LaIrGeSi2 (space group I4mm) by r²SCAN (remark: metallic, and in good metals electrons carry most of the heat) → bulk/shear modulus ratio 1.85, longitudinal elastic wave velocity (vl) 5.10 km/s, transverse acoustic velocity 2.86 km/s, average speed of sound 3.18 km/s, T_Debye 356 K, minimal lattice thermal conductivity (k_min) 0.85 W m⁻¹ K⁻¹
Rb4CdNp3O12 (space group Im-3m) by r2SCAN+U → mean Bader basin volume V_Bader of Rb 22.1 Å³, mean Bader basin volume V_Bader of Cd 15.1 Å³, mean Bader basin volume V_Bader of Np 13.9 Å³, mean Bader basin volume V_Bader of O 14.3 Å³
Cs2AgAuBr2Cl4 (space group I4/mmm) by r2SCAN+rVV10 → ΔHf -1.27 eV per atom
Mg8Al3 (space group P-1) by r²SCAN (remark: metallic, and in good metals electrons carry most of the heat) → bulk/shear modulus ratio 2.22, longitudinal elastic wave velocity (vl) 6.16 km/s, transverse acoustic velocity 3.27 km/s, average speed of sound 3.65 km/s, T_Debye 393 K, minimal lattice thermal conductivity (k_min) 0.92 W m⁻¹ K⁻¹